Calculated properties

Calculations on V substituting for Ta (site 2 of 2) in 6R-TaS2 (R3m) (1 in 8) with rVV10 yield a DOS within ~0.4 eV of E_F of 0.467 states/eV per atom, a spin polarization near E_F of -5.97 %, a total spin magnetic moment of the cell of 1.883 μ_B and a largest local spin magnetic moment μ_spin of 1.195 μ_B.